Q: What does DFT-HSE06 give for C substituting for Ge (site 6 of 8) in Ge4Si3 (Cm) (1 in 24) (remark: doubtful: it includes the strain energy of another functional's geometry)?
A: The energy of substitution is 2.0 eV.